Computed values

- alpha-Al2O3, Tc-on-Al substitution, charge -1, spin 1/2, about C3 symmetry, nucleus: Tc with 6 O at 2.07 to 2.10 Å, part of the defect and with the most spin: r2SCAN on HSE06 geometries (remark: not checked against measurements) quadrupole coupling constant C_Q of ⁹⁹Tc -46.0 MHz
- MgO [Fm-3m], Tc on Mg's site, charge +1, spin 1, about D4h symmetry, nucleus: Tc with 6 O at 2.05 to 2.12 Å, part of the defect and with the most spin: HSE06 (remark: not checked against measurements) quadrupole coupling constant C_Q of ⁹⁹Tc -42.4 MHz, electric field gradient asymmetry parameter 0.00